Computed values

Q: What does HISS give for La₂Ag₃CuSn₄ (space group P4̄m2, no. 115)?
A: The density of states within about 0.4 eV of the Fermi level is 0.292 states/eV per atom.